Simulation summary

Within ωB97X-D3(BJ), gaseous AsCl2Br (name: bromodichloroarsine) is found to have a distance from the arsenic centre to a ligand chlorine atom of 2.157 Å, an As–Br distance of 2.313 Å, a ∠Br–As–Cl of 99 degrees and a Cl–As–Cl angle of 99 degrees.